| Formula | Space group | Theory | Remark | Excess enthalpy over a mechanical mixture of C2/c YNbO₄ and C2/c AlNbO₄ [meV per atom] |
|---|---|---|---|---|
| AlNb₂O₈Y | C2, #5 | MS2 | doubtful: it includes the strain energy of another functional's geometry | 81.75 |